First-principles data

r²SCAN+rVV10 gives In3Te (space group R-3m) a states at Fermi level with spin-orbit coupling of 0.38 per eV per atom. r²SCAN+rVV10 predicts that NH<sub>4</sub>AgMoSe<sub>4</sub> (space group P1, no. 1) has a field gradient Vzz (Ag) of -5.20 ×10²¹ V/m², a field gradient's asymmetry (Ag) of 0.12, a field gradient Vzz (Mo) of 1.16 ×10²¹ V/m², a field gradient's asymmetry (Mo) of 0.25, a quadrupole coupling size (Mo) of 0.615 MHz and a highest NQR line (Mo) of 0.182 MHz.